Calculated properties

We ran PBEsol on CaLa2Hg3 (P4/mmm) and found that its energy of formation is -0.58 eV/atom.
When Zn2SbTe (P-6m2) is calculated with PBEsol, the energy of formation is 0.02 eV/atom.
We ran r2SCAN+rVV10 on Rh7In (Fm-3m) and found that its energy of formation is -0.10 eV/atom.
When SrAl2Po4 (I422) is calculated with r²SCAN, the energy of formation is -0.74 eV/atom.
We ran r²SCAN on BaAu2ZnGa (I-4m2) and found that its energy of formation is -0.58 eV/atom.
When ordered Ga0.2Al0.8Sb (I-4m2) is calculated with LDA, the energy of formation is -0.14 eV/atom.
We ran PET-OMAD-S (machine-learned potential) on ordered CdS0.2Se0.8 (I-4) and found that its energy of formation is -0.58 eV/atom.
We ran PET-MAD-S 1.6 (machine-learned potential) on LiHg2TlSeS3 (Cm) and found that its energy of formation is -0.52 eV/atom.